Computed values

formula & symmetry & system & theory & remark & result \\
\hline
CoClBr⁻ formation by electron attachment to gas-phase CoClBr2 with loss of a neutral bromine atom & - & - & PBE0-D3(BJ)//ωB97X-D3(BJ) & not checked against measurements & thermochemical threshold Eth(0 K) -1.03 eV \\
the reaction SiH2Cl* → SiH2* + Cl* on Co/Si-terminated CoSi2(110) & - & - & optB88-vdW//rev-vdW-DF2 & not checked against measurements & energy of reaction with all species adsorbed separately 0.10 eV \\
clean (-111) surface of monoclinic ZrO2 & - & ordered monolayer of the carboxylic acid C7H6O2 (R-COOH → RCOO* + H*, R = phenyl, H* on a surface anion), 4.51 molecules/nm², 2 per cell & rev-vdW-DF2 & this kind of calculation missed its lab check & d_SAM (top uncoated-surface atom to top adsorbate atom, excl. H) 5.9 Å \\
gas-phase dissociative ionization e⁻ + InMeI → InI⁺ + CH3 + 2 e⁻ & - & - & ωB97M-V//ωB97X-D3(BJ) & not checked against measurements & thermochemical threshold Eth(0 K) 9.45 eV \\
Cu & No. 225 & step edge parallel to [010] between (100) terraces, unreconstructed monatomic step, vicinal (701) surface, terrace width 12.5 Å, Cu atom with coordination number 11 (cutoff 3.03 Å) & PBEsol & - & z − z_bulk (z along the outward normal of the vicinal surface) 0.04 Å; average bond length change relative to bulk -0.4 %; centre of gravity of the occupied d states referenced to the Fermi energy -2.82 eV \\
Pca2_1 ZrO2:(La,Gd) with 3.12% La and 3.12% Gd on the cation sublattice and 1.56% charge-compensating V_O on the O sublattice & - & unstressed, disorder represented by a single Zr30LaGdO63 quasirandom cell & r2SCAN+rVV10 & not checked against measurements & mean high-frequency relative permittivity 5.01 \\
gas-phase reaction [VMe4]2 → 2 VMe4 & - & - & ωB97M(2)//PBE0-D3(BJ) & not checked against measurements; a ground state's spin is unsure; the dimer is a loose pair & enthalpy change of dissociation at 298 K 6.8 kJ/mol \\
HF2⁻-induced Ge–Ge cleavage of GeH2(GeH3)-GeH3 in water (cluster model for Ge) & - & direct reaction in 1 M etchant without forming an adduct, 3 extra explicit solvent waters & PBE0-D3(BJ)/SMD//B3LYP-D4 & this method missed its lab check; a lower path may exist; ωB97M-V's barriers for Ge and SiGe are far above those from measured etch rates & ΔG‡ at 25 °C (maximum rise in G from the reactants or any prior minimum) 152.2 kJ/mol; log10 of the per-bond transition state theory rate in s⁻¹ at 25 °C in 1 M etchant -13.9 \\